Computed values

Crystal	System	Functional	Average interatomic distance in the bonds that stretch [Å]	Bond-projected interatomic force constant in Cartesian coordinates [eV/Å²]
low-cristobalite SiO2(101) (single-silanol coverage: 4.9 nm⁻²)	band of the O-H stretch of OH bonded to Si (the lower in wavenumber of 2 such; one mode per cell) at the reacting site before the step O-SiH2I* + H2O → O-SiH2(OH)* + HI (earlier: SiH2I2 binds at O-H and loses I as HI), cell covering 1.6 square nanometres	r²SCAN+rVV10	0.967	46.8